DFT (PBEsol) run on CrRh2 in P-62m finished: mean density of states in a window of roughly ±0.2 eV centred on EF = 1.125 states/eV per atom, polycrystalline shear modulus in the Voigt-Reuss-Hill approximation = 133.5 GPa, modulus of elasticity (Hill average) = 347.3 GPa, stiffness matrix element C11 = 496.7 GPa, stiffness matrix element C12 = 214.3 GPa, stiffness matrix element C13 = 181.1 GPa
HSE06 hybrid DFT run on Tc2P3 in C2/m, (100)-oriented surface, 20.4-Å-thick slab finished: mean density of states in a window of roughly ±0.2 eV centred on EF = 0.258 states/eV per atom
r2SCAN+SOC run on HfPtPd2 in Cmcm, (001)-oriented surface, 6.9-Å-thick slab finished: mean density of states in a window of roughly ±0.2 eV centred on EF = 0.475 states/eV per atom
HSE06+D3(BJ) run on FeNiTe in P-3m1, atomically thin sheet, 1-layer finished: mean density of states in a window of roughly ±0.2 eV centred on EF = 0.317 states/eV per atom, spin polarization ratio near the Fermi energy = -28.88 %, largest local magnetic moment (spin contribution) = 3.171 Bohr magnetons
PBEsol+SOC run on HfMnIrRh in F-43m, (110) surface, 4.4 Å film finished: mean density of states in a window of roughly ±0.2 eV centred on EF = 0.787 states/eV per atom, largest local magnetic moment (spin contribution) = 3.651 Bohr magnetons, magnitude of the largest atomic orbital magnetic moment = 0.016 Bohr magnetons
r2SCAN+SOC run on Nb2WMo8 in C2/m, (110)-oriented surface, 9.3-Å-thick slab finished: mean density of states in a window of roughly ±0.2 eV centred on EF = 0.802 states/eV per atom
r2SCAN+rVV10 run on WRu3CoSi5 in P4mm, (110)-oriented surface, 4.1-Å-thick slab finished: mean density of states in a window of roughly ±0.2 eV centred on EF = 0.605 states/eV per atom
r2SCAN meta-GGA run on TaV5C4 in C2/m, (100)-oriented surface, 6.1-Å-thick slab finished: mean density of states in a window of roughly ±0.2 eV centred on EF = 0.993 states/eV per atom
DFT-LDA run on BaFeSi3, film with its surfaces parallel to the (100) planes, thickness t ≈ 8 Å (ordered-cell indices) finished: mean density of states in a window of roughly ±0.2 eV centred on EF = 0.899 states/eV per atom, spin polarization ratio near the Fermi energy = -26.37 %, largest local magnetic moment (spin contribution) = 1.759 Bohr magnetons
HISS run on Ca5Pd4Ag in P4/mmm, (101)-oriented surface, 10.3-Å-thick slab finished: mean density of states in a window of roughly ±0.2 eV centred on EF = 0.409 states/eV per atom
r2SCAN meta-GGA run on Mg2Pt in I4/mcm, (101)-oriented surface, 10.5-Å-thick slab (remark: doubtful) finished: mean density of states in a window of roughly ±0.2 eV centred on EF = 0.379 states/eV per atom
HSE03 run on ScAgGa, film with its surfaces parallel to the (100) planes, ~9 Å thick ({11-20} of the parent hexagonal lattice), outermost Ag replaced by Au finished: mean density of states in a window of roughly ±0.2 eV centred on EF = 0.533 states/eV per atom
HSE06 hybrid DFT run on CaScAu4, film with its surfaces parallel to the (110) planes, around 10 angstroms thick, outermost gold swapped out for copper finished: mean density of states in a window of roughly ±0.2 eV centred on EF = 0.480 states/eV per atom
DFT-LDA run on Sc3Se2S in Immm, (100) surface, 7.5 Å film finished: mean density of states in a window of roughly ±0.2 eV centred on EF = 0.691 states/eV per atom
HSE06 hybrid DFT run on Mg2Pd4Sn3, film with its surfaces parallel to the (001) planes, approximately 9 Å in thickness, {0001}-oriented in the parent hexagonal frame, silicon in place of the outermost tin finished: mean density of states in a window of roughly ±0.2 eV centred on EF = 0.306 states/eV per atom
DFT (PBEsol) run on Zr2AuAg in I4/mmm, (100)-oriented surface, 6.3-Å-thick slab (remark: doubtful) finished: mean density of states in a window of roughly ±0.2 eV centred on EF = 1.229 states/eV per atom